Simulation summary

According to RPBE on rescaled r2SCAN geometries, the Ti-H pair (Ti on Ir's site and interstitial H) in Ir (Fm-3m) (108-site supercell) (remark: not checked against measurements; only an order of magnitude, with no vibrational entropy) has a log10 of the equilibrium association constant K = [XY]/([X][Y]) in dilute solution at 100 °C (pair and free-solute concentrations per host atom) of 2.8 and a log10 of the equilibrium association constant K = [XY]/([X][Y]) in dilute solution at 400 °C (pair and free-solute concentrations per host atom) of 2.2.
At the PBEsol on rescaled r2SCAN geometries level, the Mn_Ru + H_i defect complex in Ru (elemental ruthenium) (P63/mmc, no. 194) (supercell with 96 lattice sites) (remark: not checked against measurements; the functionals find different magnetic states; only an order of magnitude, with no vibrational entropy) shows a log10 of the equilibrium association constant K = [XY]/([X][Y]) in dilute solution at 100 °C (pair and free-solute concentrations per host atom) of 2.4 and a log10 of the equilibrium association constant K = [XY]/([X][Y]) in dilute solution at 400 °C (pair and free-solute concentrations per host atom) of 1.8.
According to PBEsol on rescaled r2SCAN geometries, the Ru_Cu + C_i defect complex in CuAl2 (copper dialuminide) (I4/mcm, no. 140) (θ phase, 96-atom host supercell) (remark: not checked against measurements; only an order of magnitude, with no vibrational entropy) has a log10 of the equilibrium association constant K = [XY]/([X][Y]) in dilute solution at 100 °C (pair and free-solute concentrations per host atom) of 4.2 and a log10 of the equilibrium association constant K = [XY]/([X][Y]) in dilute solution at 400 °C (pair and free-solute concentrations per host atom) of 2.9.